DFT results

[transition-state theory on HSE06-D3(BJ)//r²SCAN+rVV10 with a ωB97M-V cluster correction] Ge(100)-(2×1) with each dimer carrying OH on one atom and H on the other, OH always on the same side of the row, reaction O-H* + WF6 → O-WF5* + HF (first ligand exchange), periodic surface cell, 1.28 nm² (remark: r2SCAN+rVV10 missed its lab check on barriers): log10 of the rate of crossing the barrier in s⁻¹ (from the gas at 1 Torr, per free site, 100 °C) = 1.1, log10 of the rate of crossing the barrier in s⁻¹ (from the gas at 1 Torr, per free site, 200 °C) = 1.0, log10 of the rate of crossing the barrier in s⁻¹ (from the gas at 1 Torr, per free site, 300 °C) = 1.0, log10 of the rate of crossing the barrier in s⁻¹ (from the gas at 1 Torr, per free site, 400 °C) = 0.9, log10 of the rate constant of crossing the barrier in s⁻¹ (from the adsorbed state, 100 °C) = 2.2, log10 of the rate constant of crossing the barrier in s⁻¹ (from the adsorbed state, 200 °C) = 4.6
[HSE06 on r²SCAN geometries] a-InGaZnO (In:Ga:Zn = 3:1:2), O atom (bonded to 2 In and 1 Ga; 1.72 Å from the defect) at interstitial H (charge +1; as a hydroxyl; nearest metals Zn at 2.3 Å, Ga at 2.4 Å, Zn at 2.7 Å, In at 2.8 Å and Ga at 2.9 Å) (remark: such values missed their lab check; a learned potential made the glass): quadrupole coupling C_Q of ¹⁷O = 4.18 MHz
[HSE06 on r²SCAN geometries] a-InGaZnO (In:Ga:Zn = 2:1:2), In atom (bonded to 5 O; 3.38 Å from the defect) at interstitial H (charge +1; as a hydroxyl; nearest metals Zn at 2.4 Å, In at 2.5 Å, Ga at 2.5 Å, Ga at 2.5 Å and Zn at 2.6 Å) (remark: such values missed their lab check, which had only other elements; a learned potential made the glass): quadrupole coupling C_Q of ¹¹⁵In = -246 MHz
[rev-vdW-DF2] adsorbed CCHCHCHCHC on Ru(0001): shortest bond from adsorbate C to surface Ru = 1.98 Å, longest C-C bond length within the adsorbate = 1.46 Å
[r²SCAN on HSE06 geometries] IGZO (P2/m), substitutional W impurity at the In site next to a vacancy on the In sublattice (WIn–VIn), Ga and Zn ordered in rows, charge +2, spin 1, on the In site with 6 O at a mean 2.19 Å and the In site with 6 O at a mean 2.19 Å, about C2 symmetry, nucleus: O with 2 Ga at 1.87 to 2.20 Å and 2 Zn at 1.97 Å, 2.94 Å from the atom with the most spin, mean of 2 alike (remark: in a test radical the isotropic part was over 25% off the all-electron value): isotropic ¹⁷O hyperfine coupling a = -4.39 MHz, axial ¹⁷O hyperfine coupling b (A∥ = a + 2b) = -4.83 MHz
[r²SCAN+rVV10] polar orthorhombic (Pca21) ZrO2 with uncompensated vacancies on 3.12% of the O sites, (111) film at -2% biaxial strain, Zr32O62 cell (remark: not checked against measurements): lattice constant a = 5.218 Å, lattice constant b = 5.025 Å, lattice constant c = 5.027 Å
[HSE06+rVV10 on r²SCAN+rVV10 geometries] one Zn atom on free-standing monolayer h-BN with a four-atom hole (one N and its three neighbours) whose 6 rim atoms are replaced by O, where it lands, in a periodic sheet of 68 atoms: highest filled level relative to the vacuum (on the atom's side) = -5.41 eV, lowest empty level relative to the vacuum (on the atom's side) = -1.18 eV
[optB88-vdW//rev-vdW-DF2] the reaction Al(CH3)2I* → Al(CH3)2* + I* on Cu(111) (remark: this method puts whole depositions too far uphill): reaction energy (each species adsorbed separately) = 0.12 eV